Computed values

With PBE+D4, we obtain for simple cubic bismuth (remark: doubtful) a density of electronic states g(E) within roughly 0.4 eV on either side of the Fermi level of 0.600 states/eV per atom and a relative total energy (Cmce phase taken as zero) of 16.83 meV per atom.
Calculations on orthorhombic Zr₃NbTi₄Si₈ (space group Pmm2) with r2SCAN yield a density of electronic states g(E) within roughly 0.4 eV on either side of the Fermi level of 0.519 states/eV per atom.
Calculations on Cr2MoO9 (space group P4/mmm) with AM05 (remark: doubtful) yield a density of electronic states g(E) within roughly 0.4 eV on either side of the Fermi level of 0.465 states/eV per atom.
With r2SCAN, we obtain for hexagonal Zr₆AlSiC₄ (space group P6̄m2) a density of electronic states g(E) within roughly 0.4 eV on either side of the Fermi level of 0.263 states/eV per atom.
Calculations on hexagonal TiCo₂ (space group P6₃/mmc) with PBE yield a density of electronic states g(E) within roughly 0.4 eV on either side of the Fermi level of 1.429 states/eV per atom, a spin polarization P close to the Fermi level of -17.51 % and a maximum spin magnetic moment on a single atom of 0.747 μ_B.
Calculations on monoclinic Au₅Cu₃Sn₈ (space group C2/m) (ε_biax = -0.75% in the (001) plane) with r2SCAN yield a density of electronic states g(E) within roughly 0.4 eV on either side of the Fermi level of 0.332 states/eV per atom, a total energy per atom referenced to zero strain of 0.984 meV per atom and an average in-plane stress (tensile positive) of -0.970 GPa.
With PBEsol, we obtain for trigonal In₂AlAs₃ (space group P3̄m1) a density of electronic states g(E) within roughly 0.4 eV on either side of the Fermi level of 0.450 states/eV per atom.
Calculations on monoclinic W₂GeSiO₈ (space group C2/m) with PBEsol yield a density of electronic states g(E) within roughly 0.4 eV on either side of the Fermi level of 0.283 states/eV per atom.
Calculations on Nb3Ru2Al7 (space group Fmmm) with LDA+SOC yield a density of electronic states g(E) within roughly 0.4 eV on either side of the Fermi level of 0.707 states/eV per atom.
Calculations on rhombohedral Sb (antimony) (space group R3̄m) with LDA (remark: doubtful) yield a density of electronic states g(E) within roughly 0.4 eV on either side of the Fermi level of 0.467 states/eV per atom.
With PBE+D3(BJ), we obtain for monoclinic Mo₄Se₃Te₅ (space group Pm) a density of electronic states g(E) within roughly 0.4 eV on either side of the Fermi level of 0.343 states/eV per atom.
Calculations on orthorhombic TaWMo₂S₈ (space group Pmm2) with rSCAN yield a density of electronic states g(E) within roughly 0.4 eV on either side of the Fermi level of 0.220 states/eV per atom.
With r2SCAN, we obtain for hexagonal La₂Ni₈InGa (space group P6̄m2) (remark: doubtful: the average over energy may be far from the value at the Fermi level itself, and can even change the other way) a density of electronic states g(E) within roughly 0.4 eV on either side of the Fermi level of 0.695 states/eV per atom.
With r2SCAN, we obtain for Ru2CoAl3 (space group Pmmm) (remark: doubtful) a density of electronic states g(E) within roughly 0.4 eV on either side of the Fermi level of 0.583 states/eV per atom.
Calculations on rhombohedral NbWAl₁₀ (space group R3̄) (+2% strain along the [0001] axis, no transverse cell relaxation) with rSCAN yield a density of electronic states g(E) within roughly 0.4 eV on either side of the Fermi level of 0.211 states/eV per atom.
Calculations on La4PbSb2 (space group I-42d) (+2.4% biaxial strain in the (001) plane, other dimensions held) with SCAN (remark: doubtful: the average over energy may be far from the value at the Fermi level itself, and can even change the other way) yield a density of electronic states g(E) within roughly 0.4 eV on either side of the Fermi level of 0.847 states/eV per atom.
Calculations on hexagonal SrLiSn (space group P6₃/mmc) ((0001) plane strained biaxially by +1.5%, remaining dimensions unchanged) with PBEsol (remark: doubtful) yield a density of electronic states g(E) within roughly 0.4 eV on either side of the Fermi level of 0.218 states/eV per atom.
Calculations on orthorhombic HfCo₅NiGe₆ (space group Cmm2) (at a pressure of 15 GPa) with WC yield a density of electronic states g(E) within roughly 0.4 eV on either side of the Fermi level of 0.652 states/eV per atom, a spin polarization P close to the Fermi level of 2.17 % and a maximum spin magnetic moment on a single atom of 0.123 μ_B.
Calculations on orthorhombic Si₇Ge₃Sn₄ (space group Imm2) (+1.5% strain along the [010] axis, no transverse cell relaxation) with r2SCAN yield a density of electronic states g(E) within roughly 0.4 eV on either side of the Fermi level of 0.068 states/eV per atom, a total energy per atom referenced to zero strain of 2.296 meV per atom and a uniaxial stress σ (positive in tension) of 2.013 GPa.
Calculations on RuMo3N4 (space group P63mc) (at 5 GPa) with PBEsol yield a density of electronic states g(E) within roughly 0.4 eV on either side of the Fermi level of 0.361 states/eV per atom.
Calculations on trigonal HfZr₂N₃ (space group P3̄m1) (cell parameters taken from HfTi₂N₃) with PBEsol yield a density of electronic states g(E) within roughly 0.4 eV on either side of the Fermi level of 0.248 states/eV per atom.
With PBE, we obtain for orthorhombic Ta₂NbN₃ (space group Pmc2₁) a density of electronic states g(E) within roughly 0.4 eV on either side of the Fermi level of 0.123 states/eV per atom.
Calculations on W2S3Se (space group P3m1) with rSCAN (remark: doubtful) yield a density of electronic states g(E) within roughly 0.4 eV on either side of the Fermi level of 0.357 states/eV per atom.
Calculations on orthorhombic PdNiAg₂ (space group Pmmm) (collinear AFM, moments changing sign from one (100) plane to the next) with PBE (remark: doubtful) yield a density of electronic states g(E) within roughly 0.4 eV on either side of the Fermi level of 0.992 states/eV per atom.
With PBE, we obtain for tetragonal La₃TiAl₂O₉ (space group P4/mmm) a density of electronic states g(E) within roughly 0.4 eV on either side of the Fermi level of 0.202 states/eV per atom, a spin polarization P close to the Fermi level of 29.18 % and a maximum spin magnetic moment on a single atom of 0.512 μ_B.
With PBE+D3(BJ), we obtain for monoclinic HfZrTi₂Se₈ (space group P2/m) a density of electronic states g(E) within roughly 0.4 eV on either side of the Fermi level of 0.253 states/eV per atom.
With SCAN, we obtain for monoclinic ZrTiNb₄N₆ (space group C2) (at a pressure of 9 GPa) a density of electronic states g(E) within roughly 0.4 eV on either side of the Fermi level of 0.345 states/eV per atom.
Calculations on cubic CuO (cupric oxide) (space group Fm3̄m) with PBEsol yield a density of electronic states g(E) within roughly 0.4 eV on either side of the Fermi level of 0.755 states/eV per atom.
Calculations on orthorhombic NbTi₃O₈ (space group Immm) with PBEsol (remark: doubtful) yield a density of electronic states g(E) within roughly 0.4 eV on either side of the Fermi level of 0.356 states/eV per atom.
Calculations on Ti8C5 (space group R-3m) (+3% biaxial strain in the (0001) plane) with PBE yield a density of electronic states g(E) within roughly 0.4 eV on either side of the Fermi level of 0.528 states/eV per atom.
Calculations on trigonal SiC (silicon carbide) (space group P3m1) with PBE yield a density of electronic states g(E) within roughly 0.4 eV on either side of the Fermi level of 0.116 states/eV per atom.
With PBE, we obtain for monoclinic Ru₂CoNiSi₈ (space group Cm) (+2% strain along the [010] axis, no transverse cell relaxation) a density of electronic states g(E) within roughly 0.4 eV on either side of the Fermi level of 0.328 states/eV per atom.